Simulation summary

formula  space group  system  method  remark  isotropic ²⁷Al hyperfine coupling a [MHz]  axial ²⁷Al hyperfine coupling b (A∥ = a + 2b) [MHz]
wurtzite AlN  P6₃mc  S–vacancy defect pair (S(N)–V(Al)), charge 0, spin 1, about Cs symmetry, nucleus: Al with 4 N at 1.88 to 1.89 Å, 1.88 Å from the atom with the most spin, mean of 2 alike  DD-PBE0 on HSE06 geometries  the isotropic part lacks core polarization  -14.6  0.52